{"formula": "AuYbSi", "sg": "Imm2, #44", "xc": "r2SCAN+rVV10", "magnetization M [Bohr magnetons per atom]": 0.00}
{"formula": "MoZr31N32", "sg": "Pm-3m, #221", "xc": "DFT-r2SCAN", "magnetization M [Bohr magnetons per atom]": 0.00}
{"formula": "Ca7MnO16", "sg": "P1, #1", "xc": "r2SCAN0", "magnetization M [Bohr magnetons per atom]": 0.00}
{"formula": "Ga7Cu8YO16", "sg": "C2/m, #12", "xc": "DFT-PBEsol", "magnetization M [Bohr magnetons per atom]": 0.00}